First-principles data

## monoclinic Al₃Ni₂Co (No. 12)
PET-OMat-S (machine-learned potential) results
total energy with respect to the P21/m-ordered phase: 8.595 meV atom⁻¹

## monoclinic PtSTe (No. 10), Pm-ordered, unlike-pair fraction 67%
MACE-MPA-0 (machine-learned potential) results
remark: doubtful: it includes the strain energy of another functional's geometry
total energy with respect to the P21/m-ordered phase: 5.049 meV atom⁻¹

## monoclinic ordered Hf₀.₂₅Ti₀.₇₅Si (No. 6), Pm-ordered, unlike-pair fraction 30%
TPSS results
remark: doubtful: it includes the strain energy of another functional's geometry
total energy with respect to the P21/m-ordered phase: -4.161 meV atom⁻¹

## monoclinic BiSbSeTe₂ (No. 10)
PBE+D3(BJ) results
total energy with respect to the P21/m-ordered phase: 0.234 meV atom⁻¹

## BiSbTe3 (R3m), R3m order with 50% unlike pairs
PET-OMat-S+D3(BJ) (machine-learned potential) results
total energy with respect to the P21/m-ordered phase: 0.539 meV atom⁻¹

## Sn2S3Se (Cm)
HSE06 hybrid DFT results
remark: doubtful: it includes the strain energy of another functional's geometry
total energy with respect to the P21/m-ordered phase: 1.314 meV atom⁻¹

## monoclinic TiZr₂N₃ (No. 10)
DFT (PBE) results
remark: doubtful: it includes the strain energy of another functional's geometry
total energy with respect to the P21/m-ordered phase: 8.838 meV atom⁻¹